ZrH4 (Cmcm) by r2SCAN+rVV10 (remark: doubtful: it includes the strain energy of another functional's geometry) → formation energy per atom -0.2 eV/atom